[vdW-DF3-opt1] rhombohedral CdZn₃Se₂Te₂(11-20) surface (R3m), slab thickness = 6.3 Å: electron affinity (EA) = 4.06 eV
[DFT (LDA)] trigonal Li₂ReBr₆ (P-31m), 2D slab, 2-layer (remark: not the ground state): electron affinity (EA) = 5.68 eV
[DFT (r2SCAN)] PtOF₂, 2D slab: electron affinity (EA) = 8.26 eV
[DFT (PBEsol)] tetragonal Na₃BrI₂(110) surface (I4/mmm), slab thickness = 12.6 Å: electron affinity (EA) = 2.25 eV
[DFT (PBEsol)] orthorhombic B₂NP(110) surface (Pmc2₁), slab thickness = 12.5 Å: electron affinity (EA) = 4.26 eV
[DFT (r2SCAN)] As₂Se₃, 2D slab: electron affinity (EA) = 4.42 eV
[BLYP] KNCO (R3m), (11-20) surface, 10.4 Å film: electron affinity (EA) = 0.86 eV
[DFT (PBEsol)] monoclinic TiGa₂F₈(010) surface (C2/m), slab thickness = 6.9 Å: electron affinity (EA) = 4.47 eV
[r²SCAN+SOC] orthorhombic CuHgSI(010) surface (Pna2₁), slab thickness = 8.3 Å: electron affinity (EA) = 4.07 eV
[HSE03] Sc3AlN4 (Pmmn), (010) surface, 11.1 Å film: electron affinity (EA) = 2.89 eV
[DFT (LDA)] CaAl₂Te₄, (100)-oriented film, approximately 12 Å thick, indexed in the unit cell of the ordered structure: electron affinity (EA) = 4.16 eV
[r²SCAN+D3(BJ)] rhombohedral Ga₅NP₃As(11-20) surface (R3m), slab thickness = 3.8 Å: electron affinity (EA) = 3.48 eV